Calculations on NaAuPbSe$_{2}$ (space group P-1) with DFT-HSE06 yield a theoretical max. energy gap near E$_{F}$ of 1.426 eV and a theoretical ε(lowest unoccupied) − ε(highest occupied) of 1.426 eV.
With DD-RSH-CAM, we obtain for a neutral Si vacancy (site 2 of 2) in JBW zeolite SiO$_{2}$ (36-atom cell) (remark: doubtful) a theoretical max. energy gap near E$_{F}$ of 8.760 eV. When undoped SiO2 (quartz, P3121) is measured, the band gap is 9.0 eV (approximate).